Calculated properties

anatase TiO2(001) hydroxylated to 4.7 terminal OH groups/nm², Si atom (in ClH2Si; bonded to 2 H and Cl, and to O of the surface) of the adsorbed product of the step O-H* + SiH2Cl2 → O-SiH2Cl* + HCl, coverage 0.78 per nm² by HSE06 ΔSCF on r2SCAN+rVV10 geometries (remark: not checked against measurements; the real surface's full reconstruction is left out; the product may have lower forms) → Si 2p3/2 binding energy shift with respect to Si bound to 2 H and 2 Cl atoms in gaseous SiH2Cl2 -1.49 eV
amorphous In-Ga oxide (In:Ga = 1:5), O atom (neighbours Ga at 1.82 Å (which has 4 O), Ga at 1.96 Å (5 O), In at 2.04 Å (5 O)), defect-free, quenched sample 3, 1 eV broadening, energy scale calibrated to ZnO's measured peak by r2SCAN with half a core hole (remark: such values missed their lab check; a learned potential made the glass) → oxygen K-edge photoabsorption onset (defined by σ reaching 0.25 Mb) 532.11 eV, centroid energy of the O K-edge absorption spectrum between 528 and 548 eV 539.34 eV, energy position of peak 1 of 3 in the O K-edge X-ray absorption near-edge structure 534.9 eV, energy of the 2nd of 3 peaks in the O K-edge XANES 536.8 eV, E_peak (O K-edge absorption, peak 3 of 3) 539.8 eV
HZO (space group Cmmm), substitutional La impurity at the Zr site by DFT-r2SCAN → number of unpaired spins in charge state +1 0.0
α-cristobalite SiO2(101) with a single-silanol surface concentration of 4.9 × 10¹⁴ cm⁻², reaction O-Zr(NEtMe)3* + H2 → O-ZrH(NEtMe)2* + HNEtMe (co-reactant's ligand exchange; following O-H* + Zr(NEtMe)4 → O-Zr(NEtMe)3* + HNEtMe; the grafted Zr is bonded to one O and one OH of the surface), 1.63 nm² cell by HSE06-D3(BJ)//r2SCAN+rVV10 (remark: r2SCAN+rVV10 missed its lab check on barriers; a barrierless path may exist) → activation energy from the adsorbed state 1.01 eV, ΔETS (vs. separated reactants) 0.91 eV, transition-state energy relative to the adsorbed products 0.68 eV, overall barrier height including desorption, max(Ej − Ei) over all states i and later states j 1.29 eV
amorphous In-Ga oxide (In:Ga = 1:2), O atom (neighbours Ga at 1.86 Å (which has 4 O), In at 2.02 Å (4 O), In at 2.34 Å (5 O); 1.7 Å from the defect) at an O vacancy (charge +2; the missing O was bonded to 2 In and 1 Ga; nearest metals In at 1.6 Å, Ga at 2.6 Å, In at 2.6 Å, Ga at 3.1 Å and Ga at 3.6 Å) by DFT-r2SCAN (remark: not checked against measurements; a learned potential made the glass; includes a lasting rearrangement of the glass; without the cell's charged background, about 0.2 eV higher per unit of positive charge; with the core hole its sign may differ) → initial-state contribution to the O 1s binding energy shift from the average over O atoms in the defect-free film 0.36 eV, change in the atom's initial-state O 1s binding energy on introducing the defect 1.32 eV
amorphous indium gallium oxide with an atomic In:Ga ratio of 2:1, O atom (neighbours Ga at 1.86 Å (which has 4 O), In at 2.25 Å (5 O), In at 2.35 Å (6 O), In at 2.41 Å (6 O); 2.4 Å from the defect) at an O vacancy (charge 0; the missing O was bonded to 1 In and 2 Ga; nearest metals Ga at 1.7 Å, Ga at 2.0 Å, In at 2.4 Å, In at 2.9 Å and Ga at 3.7 Å), 1 eV broadening, energy scale calibrated to ZnO's measured peak by r2SCAN with half a core hole (remark: such values missed their lab check; a learned potential made the glass; it may ionize in a larger cell) → oxygen K-edge photoabsorption onset (defined by σ reaching 0.25 Mb) 531.07 eV, centroid energy of the O K-edge absorption spectrum between 528 and 548 eV 538.35 eV, energy position of peak 1 of 3 in the O K-edge X-ray absorption near-edge structure 533.0 eV, energy of the 2nd of 3 peaks in the O K-edge XANES 539.8 eV, E_peak (O K-edge absorption, peak 3 of 3) 546.8 eV
reaction Ir(acac)(CO)2(g) + 27/4 O2(g) → Ir(s) + 7 CO2(g) + 7/2 H2O(g), acac: acetylacetonate by r2SCAN+rVV10//rev-vdW-DF2 (remark: this method missed its lab check, putting depositions too far uphill) → ZPE-uncorrected reaction energy (electronic energies only) -28.27 eV, free energy of reaction, ΔGr, at 200 °C and a partial pressure of 1 bar for each gas -29.67 eV, free energy of reaction, ΔGr, at 300 °C and a partial pressure of 1 bar for each gas -29.98 eV, free energy of reaction, ΔGr, at 400 °C and a partial pressure of 1 bar for each gas -30.30 eV
nitrogen atom adsorbed on the Co/Si termination of CoSi(100), 1.3 N atoms/nm², most stable site by rev-vdW-DF2 → Δr_max (host atoms) 0.29 angstrom, energy cost of distorting the host lattice 0.36 eV
Cl-treated α-Al2O3(0001) with 5.1 terminal Cl and 5.1 μ-OH per nm², reaction O-H* + Ti(OiPr)4 → O-Ti(OiPr)3* + iPrOH (first ligand exchange), 1.37 nm² cell by r2SCAN+rVV10 (remark: the saddle covers only a later part of the step) → ZPVE correction to the energy barrier, referenced to an intermediate -0.06 eV, ZPE correction to the transition state energy, referenced to the separated reactants -0.05 eV
bare NiO(100), reaction Ni* + ZrCl4(g) → [1 Zr in Ni's place, with 2 Cl adsorbed]* + NiCl2(g) at a top Ni atom (originally bonded to 5 O), 1.38 nm² cell by r2SCAN+rVV10 (remark: not checked against measurements) → conversion reaction energy -1.47 eV
4H-silicon carbide, complex formed by a substitutional Sc impurity at the Si site and a substitutional Ga impurity at the Si site, in its lowest form at each charge by DFT-HSE06 (remark: the spin is unsure; not checked against measurements) → lowest principal elastic dipole moment at charge 0 (positive sign: defect expands the lattice) 12.5 eV, middle principal value of the elastic dipole tensor Pij at q = 0 (positive = expands the crystal) 22.0 eV, highest principal component of the elastic dipole tensor, P_max (charge state 0, positive for expansion of the host) 22.1 eV
gas-phase dissociative ionization e⁻ + WCl5(OtBu) → WCl5 + OtBu⁺ (rearranged) + 2 e⁻ by B2GP-PLYP-D3(BJ)//ωB97X-D3(BJ) (remark: not checked against measurements) → thermochemical threshold at 0 K 9.20 eV
bare TiN(100), surface Ti atom (bonded to H and 5 N; level with the adsorbate-free surface's top heavy atom) beside the adsorbed product of the step NH3 → NH2* + H* (NH3 dissociates at a bond to H), coverage 0.86 per nm² by RPBE ΔSCF on r2SCAN+rVV10 geometries (remark: its lab check passed, but had no case like this; the program warned about the relaxation's electronic state; its calibration, in a metal, may not carry over; the product may have lower forms) → Ti 2p3/2 core-level binding energy relative to EF (calibrated against one experimental peak) 454.91 eV
tetragonal-phase (P4mm) PbTiO3(001) with RuO2-terminated SrRuO3(001) top and bottom contacts shorted together, 17 cation planes thick, ending in PbO, cubic perovskite SrRuO3 strained to fit the film, abrupt single-domain model, with Ca in place of all the outermost cations at its top interface by r2SCAN+rVV10 (remark: not checked against measurements; sensitive to spin; a band edge is near the Fermi level in r2SCAN+rVV10, so carriers may spill into the film) → ΦBn(P↑) − ΦBn(P↓), averaged over both interfaces -0.19 eV
the aqueous cleavage of the Si-Cl bond of Si(SiH3)3-Cl (a cluster model of silicon after a halogen's etch) by HF, 1 further explicit water, etchant at 1 mol/L, associative path by LC-ωPBE-D3(BJ)/SMD//B3LYP-D4 (remark: this method missed its lab check; in ωB97M-V/SMD it lies below a neighboring minimum, so is no barrier from that side) → first transition-state free energy with respect to infinitely separated reactants (silicon–fluorine bond formation and hydrogen transfer, 25 °C) 48.0 kJ/mol
the transition state of the gas-phase reaction MoH2Cp2 + Si(OH)3(Si(OH)3) → MoH(Si(OH)3)Cp2 + SiH(OH)3, singlet path; second reactant: a molecular model of an oxygen vacancy, which is an Si-Si bond; surface modeled: silica by ωB97X-D3(BJ) → imag. freq. (abs. value) 110 cm⁻¹, Mo···Si separation in the additional bonding contact between the reactants 2.58 angstrom, MBO(Mo–Si) for the additional bond between reactants 1 and 2 0.70, Σq_Hirshfeld (atoms of reactant 1) 0.29 e